DFT results

At the r2SCAN+rVV10 level, Eu-substituted m-phase Hf0.5Zr0.5O2 (P21/c) with a Eu cation fraction of 12.5% and a compensating O-vacancy fraction of 3.12% (σ = 0, single SQS configuration, Hf14Zr14Eu4O62) shows a density ρ of 7.848 g/cm^3 and an effective polar vibrational mode frequency of 333 cm⁻¹.

At the rev-vdW-DF2 level, solid Fe(C5H4I)(C5H5) (C5H4I has SMILES Ic1cc[cH-]c1) (molecular crystal, space group Pc, 4 formula units per primitive cell) shows a density ρ of 2.264 g/cm^3, a lattice parameter (unique axis) of 9.660 Å and a wavenumber of the lowest-lying optical phonon at the Brillouin zone center of 24 cm⁻¹.

At the DFT (PBEsol) level, randomly placed F atoms on Cu sites in Cu (Fm-3m) (12.0 per 100 lattice sites) (remark: the lattice partly rebuilt itself on relaxing) shows a density ρ of 8.37 g/cm^3 and a volume dilatation referred to a perfect lattice of as many sites (uncertain by no less than 0.5 percentage points) of 2.0 %.

At the rev-vdW-DF2 level, solid Cu(tmeda)(C6F12O3) (C6F12O3 has SMILES [O-]C(OC([O-])(C(F)(F)F)C(F)(F)F)(C(F)(F)F)C(F)(F)F) (molecular solid, SG P1, 2 f.u./primitive cell) shows a density ρ of 1.897 g/cm^3.

At the rev-vdW-DF2 level, solid W(C11H19N2)2(NtBu)O (C11H19N2 has SMILES CC(C)(C)c1cc(C(C)(C)C)[n-]n1) (molecular solid in P-1, primitive cell of 2 formula units, assumed to pack like the corresponding molybdenum compound) shows a density ρ of 1.482 g/cm^3.

At the DFT (PBEsol) level, randomly placed Cl atoms on Al sites in Al3Ti (I4/mmm) (D022 structure, 6.2 per 100 lattice sites, or 8% of the Al sites) shows a density ρ of 3.44 g/cm^3 and a volume dilatation referred to a perfect lattice of as many sites (uncertain by no less than 0.5 percentage points) of 1.6 %.

At the DFT (PBEsol) level, Ru60W15C25 in amorphous form (formed by rapid cooling of the melt) (remark: some light atoms bonded to each other; a learned potential made the glass) shows a density (ρ) of 12.5 g/cm^3.

According to rev-vdW-DF2, solid Pb(C12H20P)2 (C12H20P has SMILES CC(C)(C)c1ccc(C(C)(C)C)[p-]1) (molecular crystal in P21/c with Z = 8 in the primitive cell, ordered approximant of a disordered structure) has a density ρ of 1.550 g/cm^3 and a lattice parameter (unique axis) of 19.981 Å.

At the rev-vdW-DF2 level, solid Mg(C11H25N2Si)2 (C11H25N2Si has SMILES CC(C)[N-][Si](C)(C)CN1CCCCC1) (crystal of discrete molecules packed in P21/c, 4 f.u. in the primitive cell) shows a density ρ of 1.114 g/cm^3 and a lattice parameter (unique axis) of 10.420 Å.